DFT results

At the HSE03+SOC level, monoclinic ordered Zr2PSe0.5S1.5 (space group Pm, #6) (remark: doubtful: it includes the strain energy of another functional's geometry) shows an energy relative to the composition-weighted average of Zr2PS2 and Zr2PSe2 in their R-3m forms of 0.540 meV/atom.